First-principles data

atomic boron on Ru(0001), B at its most stable site, 1.7 atoms/nm² / RPBE on rescaled rev-vdW-DF2 geometries (remark: the same calculation in rev-vdW-DF2 missed its lab check on pure metals) / adsorption energy for BH3(g) + * → B* + 3/2 H2(g) (negative if exothermic): -0.85 eV
amorphous Si3N4 with 4.3 NH2 and 4.3 NH per nm², reaction N-H* + MoCp2H2 → N-MoH(C5H5)2* + H2 (MoCp2H2 = bis(cyclopentadienyl)dihydridomolybdenum) at a full inhibitor layer of acetylacetone (enol) (bound by Hacac + NH2* → C5H7O2* + NH3; 3.4 per nm²), less one molecule per cell,, 1.16 nm² cell / HSE06-D3(BJ)//r2SCAN+rVV10 (remark: not checked against measurements; its edge-sharing tetrahedra may be unusually reactive; one patch of a glass that a learned potential made; the slab has a lower form) / ΔE, separated reactants → adsorbed products: 1.55 eV
Ga-Zn-O in the amorphous phase (Ga:Zn at. ratio 2:1), O atom (neighbours Ga at 1.80 Å (which has 4 O), Zn at 1.89 Å (4 O), Zn at 1.93 Å (4 O); 3.23 Å from the defect) at interstitial H (charge -1; as H on metal; nearest metals Ga at 1.6 Å, Ga at 2.1 Å, Ga at 2.9 Å, Zn at 3.1 Å and Zn at 3.2 Å) / HSE06 ΔSCF on r2SCAN geometries (remark: not checked against measurements; a learned potential made the glass; usually not the lowest form at this charge; includes a lasting rearrangement of the glass; without the cell's charged background, about 0.2 eV higher per unit of positive charge) / O 1s core-level binding energy shift relative to the O average in the defect-free film: -0.89 eV
Ga-Zn-O in the amorphous phase (Ga:Zn at. ratio 1:2), Zn atom (bonded to 4 O; 2.53 Å from the defect) at an O vacancy holding two H (charge +2; as one H on metal and a hydroxyl; the missing O was bonded to 2 Ga and 1 Zn; nearest metals Ga at 1.8 Å, Ga at 1.9 Å, Zn at 2.3 Å, Zn at 2.7 Å and Zn at 3.6 Å) / DFT (r2SCAN) (remark: such values missed their lab check; a learned potential made the glass) / C_Q(⁶⁷Zn): 20.0 MHz / asymmetry parameter of the nuclear quadrupole interaction: 0.86
W(110) (clean surface), reaction WCl5 → WCl5* (between the inhibitors) at a full inhibitor layer of butanethiol (bound by BuSH → C4H9* + S* + ½ H2; 2.7 per nm²), A = 1.48 nm² per cell / optB88-vdW//r2SCAN+rVV10 (remark: not checked against measurements; the inhibitors move aside, over an unknown barrier) / ΔE, separated reactants → adsorbed products: -2.24 eV
GeSi3 (P-4m2), K on Ge's site, an ordered alloy / DD-RSH-CAM (remark: a charge may not be stable; unreliable, as a larger cell changes the relaxation energy greatly; this method missed its lab check on levels) / Franck–Condon shift for hole capture at charge 0: 0.30 eV
monoclinic HfO2 (P21/c), interstitial H next to interstitial N, charge -1, spin 1/2, about C1 symmetry, nucleus: N with 1 H at 1.01 Å and 3 Hf at 2.21 to 2.32 Å, part of the defect and with the most spin / PBEsol on HSE06 geometries (remark: this charge is never the stable one) / a_iso(¹⁴N): 21.6 MHz / dipolar hyperfine coupling T of ¹⁴N (A∥ = A_iso + 2T): 26.6 MHz / site spin magnetisation (Voronoi-cell integration): 0.497 electrons
InAs (F-43m) with Ga on 6.25% of the In sites (1.1×10²¹ cm⁻³), periodic array of neutral dopants, at the undoped r2SCAN+rVV10 lattice, no spin-orbit coupling / TASK on r2SCAN geometries (remark: not checked against measurements) / v_doped/v_undoped (conduction band velocity, supercell folding corrected, at the filling level for one electron per dopant): 1 / unfolded conduction band (CB) weight at the Fermi level for an electron density equal to the dopant density: 98 % / contribution of gallium orbitals to the conduction band at the hypothetical Fermi surface for one electron per dopant: 4.7 % / conduction-band character from the original atom on the dopant site before substitution, at the one-electron-per-dopant Fermi level: 3.2 %
C2/m β-Ga2O3 with 8.33% Sn-for-Ga substitution (3.2×10²¹ dopants per cm³), periodically repeated neutral dopants, site with 6 O neighbors and point symmetry m, r2SCAN lattice constants of the pristine host, no SOC / HSE06 on r2SCAN geometries (remark: this method missed its lab check) / theoretical bandgap shift of the undoped host with the same number of added electrons and a uniform compensating background: -0.297 eV / optical bandgap increase of the undoped host with as many excess electrons in a homogeneous neutralizing background: 1.768 eV / optical effective mass of the undoped host with the same number of electrons added in a jellium background: 0.539 mₑ / unscreened plasma energy ħω_p of the undoped host at the same electron density in jellium: 2.85 eV
clean Si(001)-(2×1) under −1.5% biaxial strain, reaction S (adatom) + Si (top layer) → S (top layer) + Si (adatom) (incorporation of an adatom), A = 2.29 nm² per surface cell / r2SCAN+rVV10 (remark: not checked against measurements) / incorporation energy, with negative values meaning that incorporation is favored: 0.59 eV
polar orthorhombic (Pca21) Hf0.5Zr0.5O2 with Cr on 6.25% of the cation sites and compensating vacancies on 1.56% of the O sites, stress-free, one quasi-random Hf15Zr15Cr2O63 cell, single domain, axis 1 the long one and 3 along the polarization as counted from fluorite / r2SCAN+rVV10 (remark: not checked against measurements) / piezoelectric coefficient d33: -3.1 pm/V / piezoelectric coefficient d31: -2.1 pm/V / piezoelectric coefficient d32: -1.8 pm/V / piezoelectric coefficient d15: -2.8 pm/V / piezoelectric coefficient d24: 6.6 pm/V / clamped-film piezoelectric coefficient d33,f along c: -4.33 pm/V
alpha-Al2O3 (R-3c), Mg on Al's site next to a vacancy of Al, charge -1, spin 1/2, about C1 symmetry, nucleus: O with 4 Al at 1.85 to 2.08 Å, 2.28 Å from the atom with the most spin / r2SCAN on HSE06 geometries (remark: the ground state is unsure; in a test radical the isotropic part was over 25% off the all-electron value) / ¹⁷O A_iso: -39.6 MHz / A_dip(¹⁷O) (A∥ = A_iso + 2A_dip): -25.2 MHz
H-occupied O vacancy in amorphous In-Ga oxide with In:Ga = 1:1 / HSE06 (relaxed in HSE06) (remark: a learned potential made the glass; not checked against measurements; the RPA puts such levels lower in energy; some of its traps are shallow in r2SCAN, and may ionise in a larger cell) / std. dev. of the charge-state transition level ε(+1/-1) over sites: 0.32 eV / spread (1σ) of the +1/-1 defect transition level over sites, once any downhill hop has occurred in each charge state: 0.28 eV
wurtzite Al0.67Sc0.33N co-doped with Zn (8.33% of cation sites) and Si (8.33% of cation sites), fully relaxed Al24Sc16Si4Zn4N48 supercell, one special quasi-random structure / r2SCAN+rVV10 / Zn effective coordination number: 3.9 / mean Zn bond length: 2.040 angstrom / N effective coordination number: 3.6 / mean N bond length: 1.931 angstrom
interstitial C near the interface of SiO2 on 4H-SiC(1-100), 0.1 Å into the amorphous SiO2 from interface 1, bonded to 1 C + 1 O + 1 Si at charge +2, bonded to 1 C + 3 Si at charge -2 / DFT (r2SCAN) (remark: one site in one model; includes a wider rearrangement of the stack; the same calculation in HSE06 missed its lab check) / effective Hubbard correlation energy U of the defect at charge +1: 0.15 eV / effective Hubbard correlation energy U of the defect at charge 0: 1.88 eV / effective Hubbard correlation energy U of the defect at charge -1: 0.59 eV
gaseous Y(EtCp)2, name: bis(ethylcyclopentadienyl)yttrium / binary-encounter-Bethe (BEB) theory on Hartree-Fock orbitals with an ωB97M-V threshold (remark: not checked against measurements; Hartree-Fock's electronic state may differ from DFT's) / total electron impact ionisation cross-section at 8 eV: 2.54 Å² / total electron impact ionisation cross-section at 10 eV: 4.29 Å² / total electron impact ionisation cross-section at 12 eV: 6.37 Å² / total electron impact ionisation cross-section at 15 eV: 9.49 Å² / total electron impact ionisation cross-section at 20 eV: 16.5 Å² / total electron impact ionisation cross-section at 30 eV: 26.9 Å²
V_O near the a-HfO2/a-SiO2 interface, 0.6 Å into the amorphous HfO2 from interface 2, total charge +1, reaction: H in the O vacancy → the vacancy + H on a nearby anion / HISS (remark: one path at one site in one model; an end point may not be fully relaxed; more than one step, with one saddle converged; the products have a lower arrangement; not checked against measurements) / activation energy of the reverse reaction: 0.06 eV
an extra Ca atom in amorphous SiO2 of ordinary density, built by bond switching, Fermi level at mid-gap / PBEsol on r2SCAN geometries (remark: not checked against measurements; the glass is a bond-switching model) / thermodynamically stable charge state: 2 e
normal spinel magnesium aluminate, chromium-for-aluminum substitution / hybrid DFT (HSE06) (remark: less sure for a partly filled d or f shell; the host's gap may be too narrow; this method missed its lab check) / (0/+) thermodynamic transition level above the valence band edge: 1.48 eV / (0/+) thermodynamic transition level below the conduction band edge: 5.70 eV / (-/0) thermodynamic transition level above the valence band edge: 6.04 eV / (-/0) thermodynamic transition level below the conduction band edge: 1.14 eV
the aqueous cleavage of the Si-N bond of Si(NH2)2F-NHSiH3 (a cluster model of silicon nitride) by acetic acid, 3 further explicit waters, etchant at 1 mol/L, associative path / r2SCAN-D4/SMD//B3LYP-D4 (remark: this method missed its lab check; probably overstates the barrier, as another protonated group would leave first; ωB97M-V's Si-N barriers are far below those from measured etch rates) / maximum Gibbs energy rise from the reactants or any minimum to a later transition state at 25 °C: 47.5 kJ/mol / log₁₀(k_TST/s⁻¹) per bond (25 °C, [etchant] = 1 M): 4.5
amorphous InGaZnO4 with a low mass density of 5.24 g cm⁻³, Zn atom (bonded to 4 O at 1.94 to 2.06 Å) (the lower in coupling of 2 such), quenched structure 4, no defects / HSE06 on r2SCAN geometries (remark: such values missed their lab check; a learned potential made the glass) / C_Q(⁶⁷Zn): 12.5 MHz
tetragonal (P42/nmc) HfO2 with Ti on 6.25% of the cation sites, clamped to the polar phase's (111) plane at 0% biaxial strain, in its own lowest orientation, one quasi-random Hf30Ti2O64 cell / DFT-PBEsol (remark: not checked against measurements) / shortest pseudocubic lattice parameter: 5.045 angstrom / middle pseudocubic lattice parameter: 5.075 angstrom / maximum pseudocubic lattice parameter: 5.204 angstrom
NiAl(110) (clean surface), surface Al atom (bonded to 6 Ni and 2 Al, and to F of the adsorbate; 0.2 Å above the adsorbate-free surface's top heavy atom; one of 2 alike) beside intact adsorbed SiF4, adsorbed at an areal density of 1.08/nm² / r2SCAN on r2SCAN+rVV10 geometries (remark: partly dissociated, with a bond stretched by over 18%) / ground-state partial charge on Al from Bader analysis: 1.82 e / Bader charge on core-ionised Al, counting the hole's positive charge: 0.52 e
(10-14) facet of MgCl2, reaction Mg* + 2 Cl* + HBr(g) → Mg vacancy + MgClBr(g) + HCl(g) at a top Mg atom (originally bonded to 5 Cl), surface area of 1.56 nm² per cell / ωB97M-V//r2SCAN+rVV10 (remark: r2SCAN+rVV10 missed its lab check on which materials etch) / overall ΔE per removed atom: 3.30 eV
tetragonal (P42/nmc) ZrO2 with La on 12.5% of the cation sites, Ti on 6.25% of the cation sites and compensating vacancies on 3.12% of the O sites, stress-free, one quasi-random Zr26La4Ti2O62 cell / r2SCAN+rVV10 (remark: not checked against measurements; the tetragonal cell is distorted, and is tetragonal only on average) / Hill-averaged bulk modulus: 193 GPa / GH: 49 GPa
freestanding (100)-oriented film of rocksalt MgO (Fm-3m, 9 cation layers thick), bare surfaces / one-shot HSE06 on r2SCAN+rVV10 orbitals and geometries (remark: this method missed its lab check; the k-mesh can miss a band edge) / ionization energy from the bulk VBM averaged over both surfaces: 6.25 eV
gaseous GeH(OH)3, name: trihydroxygermane / ωB97X-D3(BJ) / E_ZPE: 1.347 eV / lowest normal-mode frequency (harmonic): 102 cm-1 / maximum harmonic wavenumber ν̃_max: 3903 cm-1
an intermediate of the gas-phase ligand exchange RhCl(PF3)2 + AlH(CH3)2 → RhH(PF3)2 + Al(CH3)2Cl, singlet, with both the old and the new bonds / PBE0-D3(BJ)//ωB97X-D3(BJ) (remark: not checked against measurements) / enthalpy at 298 K with respect to the infinitely separated reactants: -247.5 kJ/mol
W at the Rh/TiN coincidence phase boundary with (111) planes facing each other and Ti-terminated TiN, most favorable segregation site, 1 solute per 1.00 nm², supercell with 16:13 surface cells, rotation angle 13.9°, in-plane strains in TiN of -0.4% and -0.4% / DFT (r2SCAN) (remark: an idealized interface, with no sites tried inside the TiN) / smallest W-Rh spacing around the W solute: 2.64 angstrom / Bader charge of solute W: 1.15 e / on-site moment of the W solute by Hirshfeld population analysis: 0.00 μB / Voronoi volume of the W solute: 13.6 Å^3
amorphous SiO2 with 4.1 OH per nm², tricarbonyl(trimethylenemethane)ruthenium adsorbed on a full inhibitor layer of acetic acid (bound by AcOH + OH* → C2H3O2* + H2O; 3.4 per nm²), less one molecule per cell,, 1.45 nm² cell / rev-vdW-DF2//r2SCAN+rVV10 (remark: not checked against measurements; one patch of a glass that a learned potential made; the slab has a lower form) / adsorption energy of the intact molecule, negative when bound: -0.53 eV
Mg-decorated Σ5 (210)[001] symmetric tilt GB in face-centred cubic Ir, on Ir sites, solute coverage 6.05 atoms/nm² / DFT (r2SCAN) / closest Mg-Ir approach: 2.81 angstrom / q_Bader(Mg solute): 1.64 e / normal expansion relative to the clean grain boundary: 0.18 angstrom
Mo(110) (clean surface), tricarbonyl(cycloheptatriene)molybdenum adsorbed on a full inhibitor layer of ethanol (bound by EtOH → C2H5O* + ½ H2; 5.9 per nm²), less one molecule per cell,, 1.54 nm² supercell, gas pressure 10 Pa / transition-state theory on r2SCAN+rVV10 (remark: not checked against measurements; it binds more strongly between the inhibitors; the reference layer relaxed to a lower form; with estimated vibrations) / log10(equilibrium coverage) of the molecularly adsorbed species at 250 °C, as a fraction of sites and with reactions neglected: -9.0